Computed values

Compound & Space group & System & Method & Remark & Result \\
\hline
FeCoNi$_2$ & Pmm2, No. 25 & +2.4% (100) biaxial strain & DFT (PBEsol) & - & density of states N(E) averaged over approximately E$_F$ ± 0.4 eV 0.864 states/eV per atom; spin polarization near the Fermi level -49.90 %; highest spin magnetic moment among all atomic sites 2.760 μB; E(ε) − E(0) 9.095 meV per atom; average in-plane stress (σ$_{xx}$ + σ$_{yy}$)/2 (tensile > 0) 5.542 GPa \\
ThAu$_2$Ge$_2$ & P4/nmm, No. 129 & - & r2SCAN meta-GGA & doubtful & density of states N(E) averaged over approximately E$_F$ ± 0.2 eV 0.292 states/eV per atom \\